compound & space group & method & cell volume per atom [Å3/atom] \\
\hline
BaScAuTe3 & P21/m & DFT (PBEsol) & 29.6 \\